Computed values

tetragonal HfO2, substitutional lithium on the hafnium site (Li_{Hf}), best-case growth conditions for incorporation, μ_Li = -2.84 eV and μ_Hf = -9.07 eV with the elemental standard states as zero / r²SCAN with HSE06 band edges (remark: not converged with the cell's size; not checked against measurements) / formation energy (EF = Eg/2): -0.83 eV
AlAs4In3 (P-43m), substitutional palladium on the aluminum site (Pd_{Al}), ordered compound, μi set to the pure elements / rev-vdW-DF2 with HSE06 band edges (remark: not checked against measurements) / formation energy (EF = Eg/2): 2.23 eV / preferred defect charge q with the electron chemical potential at mid-gap: 0.00 e
CN4Si2 (Aea2), substitutional selenium on the nitrogen site (Se_{N}), Wyckoff site 8b, CN = 1 (C), d_avg = 1.21 Å, elemental reservoirs / HSE06 (remark: not checked against measurements) / formation energy (EF = Eg/2): 3.10 eV / preferred defect charge q with the electron chemical potential at mid-gap: 0.00 e / defect formation energy at the valence band maximum (q = +1): 0.54 eV / defect formation energy at the valence band maximum (q = 0): 3.10 eV / defect formation energy at the valence band maximum (q = -1): 6.73 eV
Al3As4In (P-43m), substitutional tungsten on the aluminum site (W_{Al}), ordered compound, μi set to the pure elements / rev-vdW-DF2 with HSE06 band edges (remark: not checked against measurements) / formation energy (EF = Eg/2): 4.10 eV / preferred defect charge q with the electron chemical potential at mid-gap: 1 e
MgSe4Zn3 (P-43m), substitutional iridium on the zinc site (Ir_{Zn}), ordered compound, μi set to the pure elements / rev-vdW-DF2 with HSE06 band edges (remark: not checked against measurements) / formation energy (EF = Eg/2): 3.88 eV / preferred defect charge q with the electron chemical potential at mid-gap: 0.00 e
zinc-blende InP (F-43m), substitutional copper on the indium site (Cu_{In}), μi = μi(pure element) for every species / HSE06 (remark: not checked against measurements) / formation energy (EF = Eg/2): 1.99 eV / preferred defect charge q with the electron chemical potential at mid-gap: -2 e / defect formation energy at the valence band maximum (q = -1): 2.73 eV / defect formation energy at the valence band maximum (q = -2): 3.41 eV
zinc-blende InSb (F-43m), gold at an interstitial site (Au_{i}), μi = μi(pure element) for every species / r²SCAN+rVV10 with HSE06 band edges (remark: an unsure finite-size correction; a lower state may be missing; not checked against measurements) / formation energy (EF = Eg/2): 0.93 eV / preferred defect charge q with the electron chemical potential at mid-gap: 1 e
rhombohedral BaO3Ti, substitutional erbium on the barium site (Er_{Ba}), μi = μi(pure element) for every species / HSE06 (remark: the guest's 4f shell is frozen; not checked against measurements) / formation energy (EF = Eg/2): -1.43 eV / preferred defect charge q with the electron chemical potential at mid-gap: 1 e / defect formation energy at the valence band maximum (q = +1): -3.51 eV / defect formation energy at the valence band maximum (q = 0): 0.06 eV
Ga3AlP4 (P-43m), interstitial Ar, an ordered alloy, with the pure elements as reservoirs / rev-vdW-DF2 with HSE06 band edges (remark: a lower state may be missing; not checked against measurements) / formation energy (EF = Eg/2): 5.33 eV / preferred defect charge q with the electron chemical potential at mid-gap: 0.00 e
O3W (P21/c), ruthenium at an interstitial site (Ru_{i}), μi = μi(pure element) for every species / rev-vdW-DF2 with HSE06 band edges (remark: a lower state may be missing; an unsure finite-size correction; not checked against measurements) / formation energy (EF = Eg/2): -1.95 eV / preferred defect charge q with the electron chemical potential at mid-gap: 5 e
zinc-blende CdTe, gold at an interstitial site (Au_{i}), μi = μi(pure element) for every species / r²SCAN+rVV10 with HSE06 band edges (remark: a lower state may be missing; not checked against measurements) / formation energy (EF = Eg/2): 1.08 eV / preferred defect charge q with the electron chemical potential at mid-gap: 1 e
orthorhombic Sb2Se3 (Pnma), substitutional chlorine on the selenium site (Cl_{Se}), Wyckoff position 4c, 3-fold coordinated by Sb, mean distance 2.76 Å, elemental reservoirs / r²SCAN+rVV10 with HSE06 band edges (remark: a lower state may be missing; not checked against measurements) / formation energy (EF = Eg/2): -0.89 eV / preferred defect charge q with the electron chemical potential at mid-gap: 1 e
sphalerite (SZn), tantalum at an interstitial site (Ta_{i}), μi = μi(pure element) for every species / HSE06 (remark: a lower state may be missing; a hybrid suits this metal reservoir poorly; not checked against measurements) / formation energy (EF = Eg/2): 4.12 eV / preferred defect charge q with the electron chemical potential at mid-gap: 2 e / defect formation energy at the valence band maximum (q = +3): 0.05 eV / defect formation energy at the valence band maximum (q = +2): 0.74 eV / defect formation energy at the valence band maximum (q = +1): 3.09 eV / defect formation energy at the valence band maximum (q = -1): 9.36 eV
stibnite S3Sb2 (Pnma), arsenic at an interstitial site (As_{i}), μi = μi(pure element) for every species / HSE06 (remark: a lower state may be missing; not checked against measurements) / formation energy (EF = Eg/2): 1.44 eV / preferred defect charge q with the electron chemical potential at mid-gap: 1 e / defect formation energy at the valence band maximum (q = +3): -1.22 eV / defect formation energy at the valence band maximum (q = +1): 0.52 eV / defect formation energy at the valence band maximum (q = -1): 2.91 eV / defect formation energy at the valence band maximum (q = -3): 5.75 eV
ceria (CeO2), substitutional erbium on the cerium site (Er_{Ce}), μi = μi(pure element) for every species / rev-vdW-DF2 with HSE06 band edges (remark: the guest's 4f shell is frozen; not checked against measurements) / formation energy (EF = Eg/2): 1.27 eV / preferred defect charge q with the electron chemical potential at mid-gap: -1 e
Al3GaP4 (P-43m), oxygen at an interstitial site (O_{i}), ordered compound, μi set to the pure elements / rev-vdW-DF2 with HSE06 band edges (remark: a lower state may be missing; not checked against measurements) / formation energy (EF = Eg/2): -1.72 eV / preferred defect charge q with the electron chemical potential at mid-gap: 0.00 e
zircon (O4SiZr), substitutional carbon on the oxygen site (C_{O}), μi = μi(pure element) for every species / rev-vdW-DF2 with HSE06 band edges (remark: not checked against measurements) / formation energy (EF = Eg/2): 8.93 eV / preferred defect charge q with the electron chemical potential at mid-gap: 0.00 e
InAl3P4 (P-43m), Bi on Al's site, an ordered alloy, with the pure elements as reservoirs / HSE06 (remark: not checked against measurements) / formation energy (EF = Eg/2): 3.19 eV / preferred defect charge q with the electron chemical potential at mid-gap: 0.00 e / defect formation energy at the valence band maximum (q = +2): 1.42 eV / defect formation energy at the valence band maximum (q = +1): 2.03 eV / defect formation energy at the valence band maximum (q = 0): 3.19 eV
AlGaSb2 (P-4m2), substitutional iridium on the aluminum site (Ir_{Al}), ordered compound, μi set to the pure elements / rev-vdW-DF2 with HSE06 band edges (remark: a lower state may be missing; not checked against measurements) / formation energy (EF = Eg/2): 2.07 eV / preferred defect charge q with the electron chemical potential at mid-gap: 0.00 e
Ge4S3Se (P-1), substitutional oxygen on the selenium site (O_{Se}), ordered compound, μi set to the pure elements / rev-vdW-DF2 with HSE06 band edges (remark: not checked against measurements) / formation energy (EF = Eg/2): -1.51 eV / preferred defect charge q with the electron chemical potential at mid-gap: 0.00 e
InAlP2 (P-4m2), Sn on In's site, with the pure elements as reservoirs / rev-vdW-DF2 with HSE06 band edges (remark: not checked against measurements) / formation energy (EF = Eg/2): 0.60 eV / preferred defect charge q with the electron chemical potential at mid-gap: 1 e
Al2MgO4 spinel (Fd-3m), substitutional tantalum on the magnesium site (Ta_{Mg}), μi = μi(pure element) for every species / rev-vdW-DF2 with HSE06 band edges (remark: an unsure finite-size correction; not checked against measurements) / formation energy (EF = Eg/2): 3.54 eV / preferred defect charge q with the electron chemical potential at mid-gap: 3 e
AlAs8Ga7 (F-43m), potassium at an interstitial site (K_{i}), ordered compound, μi set to the pure elements / r²SCAN with HSE06 band edges (remark: a lower state may be missing; not checked against measurements) / formation energy (EF = Eg/2): 2.42 eV / preferred defect charge q with the electron chemical potential at mid-gap: 1 e
BiSbTe3 (P2/m), Pd on Sb's site, an ordered alloy, with the pure elements as reservoirs / rev-vdW-DF2 with HSE06 band edges (remark: an unsure finite-size correction; not checked against measurements) / formation energy (EF = Eg/2): 0.42 eV / preferred defect charge q with the electron chemical potential at mid-gap: -1 e